Calculated properties

1. Rb5TlSe4(110) slab [No. 59]: r2SCAN+rVV10 surface energy 0.26 J/m²